{"formula": "Ni7Ge2Si2", "sg": "P3m1", "xc": "PBEsol", "volume [Å³/atom]": 12}
{"formula": "LiAgO", "sg": "C2/c", "case": "at 2.5 GPa", "xc": "r²SCAN", "volume [Å³/atom]": 13}
{"formula": "CuPt-ordered InGaAs2", "sg": "R3m", "case": "+1.2% biaxial strain in the (0001) plane", "xc": "PBE", "volume [Å³/atom]": 27}
{"formula": "Hf2Nb3N5", "sg": "R-3m", "case": "at 20 GPa", "xc": "PBEsol", "volume [Å³/atom]": 10}
{"formula": "Ga5PSb4", "sg": "P4/mmm", "xc": "rev-vdW-DF2", "volume [Å³/atom]": 22}
{"formula": "AuCoAs₂", "sg": "P-3m1", "xc": "LAK", "volume [Å³/atom]": 17}
{"formula": "Sr₂ZrSnO₆", "sg": "P4/m", "xc": "MACE-MPA-0+D3(BJ) (machine-learned potential)", "volume [Å³/atom]": 14}
{"formula": "Ti₂CN", "sg": "R-3m", "case": "+2% biaxial strain in the (0001) plane", "xc": "PET-OMAD-S (machine-learned potential)", "volume [Å³/atom]": 10}
{"formula": "Zr₂PbSiO₈", "sg": "I-4m2", "xc": "revPBE", "volume [Å³/atom]": 13}
{"formula": "GeSi₂O₆", "sg": "C222", "case": "at 6 GPa", "xc": "PBEsol", "volume [Å³/atom]": 14}
{"formula": "tin(IV) chloride", "sg": "P2/c", "xc": "SevenNet-l3i5+D3(BJ) (machine-learned potential)", "volume [Å³/atom]": 27}
{"formula": "WTiO4", "sg": "I-4m2", "case": "at 5 GPa", "xc": "PBEsol", "remark": "doubtful: the cell may not be fully relaxed", "volume [Å³/atom]": 11}